compound	symmetry	case	functional	remark	result
Ca5 Mn1 P4	Cm, No. 8	-	DFT (PBEsol)	not the ground state; without LO-TO splitting	top zone-centre optical mode 294 cm^-1
Sr2Ni3	-	(110) film, about 9 Å thick, with Ca for the outermost Sr	vdW-DF2	-	calculated energy gap 0.0 eV
Hg1 S1 Te4 Zn4(100) surface	Imm2, No. 44	6.4 Å film	HSE06 hybrid DFT	-	calculated energy gap 2.4 eV
GaAl3N4	R3m	As substituting for N (site 6 of 8), 12.5% As	r2SCAN meta-GGA	-	a 3.136 Å; lattice parameter c 66.11 Å; mean dopant–neighbour distance over the 4 closest atoms 2.526 Å; relative change in mean atomic volume 9.999 %
Au5 Pd2 Zn1	Pbam, No. 55	neutral palladium vacancy (V_Pd), 32-atom cell, from the pure elements	MACE-MPA-0 (machine-learned potential)	-	ΔE_f 1.0 eV
ordered Sc0.5In0.5N	P-4m2, No. 115	neutral scandium vacancy (V_Sc), 32-atom cell, from the pure elements	r2SCAN meta-GGA	-	ΔE_f 10.2 eV
Na2 Rb1 Se4 Ta1(100) surface	I-42m, No. 121	11.3 Å film	HSE06 hybrid DFT	-	E_surf 0.2 J/m²
beta-H2CoO2	-	2D sheet, 3 layers	r2SCAN+rVV10+SOC	-	density of states within about 0.2 eV of the Fermi energy 0.958 states/eV per atom; maximum local spin moment 2.706 μB; maximum absolute site-resolved orbital moment m_orb 0.449 μB
Ca2 Fe2 Ge2 N1	C2/m, No. 12	-	BEEF-vdW	-	density of states within about 0.2 eV of the Fermi energy 0.490 states/eV per atom
Cd3Hg5Te8	Cm	P substituting for Te (site 6 of 8), 1 in 16	r2SCAN meta-GGA	-	a 30.31 Å; length of lattice vector b 4.607 Å; lattice parameter c 7.952 Å; mean dopant–neighbour distance over the 4 closest atoms 2.492 Å; relative change in mean atomic volume -2.429 %
Ta2Si (ditantalum silicide)	I4/mcm, No. 140	lithium incorporated on the silicon sublattice (Li_Si), 1 in 8	HSE06 hybrid DFT	doubtful: it includes the strain energy of another functional's geometry	substitutional energy 2.8 eV
Fe2 La1 Si1	R-3m, No. 166	-	optPBE-vdW	-	magnetic moment per atom 0.7 μB/atom
Co1 La5 Sn1	P4/mmm, No. 123	neutral tin vacancy (V_Sn), 28-atom cell, from the pure elements	r2SCAN meta-GGA	-	ΔE_f 3.8 eV
Ba2 Bi1 Nb1 O6	C2/m, No. 12	zinc incorporated on the bismuth sublattice (Zn_Bi), 1 in 4	r2SCAN+SOC	-	substitutional energy -0.5 eV
Al4 As5 In2 P1	Cm, No. 8	sulfur incorporated on the arsenic sublattice (S_As) (site 3 of 5), 1 in 15	vdW-DF-C09	-	calculated largest eigenvalue gap in the neighborhood of the Fermi level 1.159 eV; calculated gap between the highest occupied and lowest unoccupied levels 0.000 eV
Nb5 Te4	I4/m, No. 87	aluminum incorporated on the niobium sublattice (Al_Nb) (7-fold site), 10% Al	r2SCAN meta-GGA	-	lattice parameter c 3.909 Å; mean dopant–neighbour distance over the 7 closest atoms 2.811 Å; relative change in mean atomic volume 4.753 %
ZrNb3N4	P-6m2	F substituting for N (next to 6 Nb), 1 in 16	r2SCAN meta-GGA	-	density of states within about 0.4 eV of the Fermi energy 0.311 states/eV per atom
Ba3 Cr2 O9 Zr1	P-3m1, No. 164	neutral barium vacancy (V_Ba) (site 2 of 2), 30-atom cell	DFT (PBEsol)	-	density of states within about 0.4 eV of the Fermi energy 0.408 states/eV per atom; spin polarization P close to the Fermi level 90.70 %; total spin moment m_s of the cell 6 μB; maximum local spin moment 1.448 μB
Si2C (disilicon carbide)	I-4m2, No. 119	(100) face, 9.7 Å film	r2SCAN meta-GGA	-	average nearest-neighbour interatomic distance 1.943 Å; slab thickness d between the centres of the outermost atoms 9.362 Å; shortest interatomic distance d_min 1.813 Å
Al1 B1 In1 P3(11-20) surface	P3m1, No. 156	7.4 Å film	HSE06 hybrid DFT	-	calculated energy gap 1.5 eV
D019 Fe3Ga	P63/mmc, No. 194	nickel incorporated on the iron sublattice (Ni_Fe), 1 in 18	r2SCAN meta-GGA	-	a 5.153 Å; lattice parameter c 4.217 Å; mean dopant–neighbour distance over the 12 closest atoms 2.568 Å; relative change in mean atomic volume -0.278 %
Sr6PdNi	P-31c	neutral Sr vacancy, 32-atom cell	DFT (PBEsol)	doubtful	total spin moment m_s of the cell 0.315 μB; maximum local spin moment 0.006 μB
orthorhombic zinc germanium nitride	-	copper incorporated on the zinc sublattice (Cu_Zn), 1 in 8	HSE06 hybrid DFT	-	calculated gap between the highest occupied and lowest unoccupied levels 1.994 eV; total spin moment m_s of the cell 1 μB; maximum local spin moment 0.692 μB
Cd1 Te6 Zn5	Cm, No. 8	lithium incorporated on the zinc sublattice (Li_Zn) (site 4 of 5), 10% Li	r2SCAN meta-GGA	-	a 22.71 Å; length of lattice vector b 4.327 Å; lattice parameter c 7.235 Å; mean dopant–neighbour distance over the 4 closest atoms 2.673 Å; relative change in mean atomic volume -0.142 %